Simulation summary

## LaAg9Zn3 (P-1, no. 2), neutral Zn_i, 26 atoms per supercell
r²SCAN results
DOS within ~0.4 eV of EF: 0.359 states/eV per atom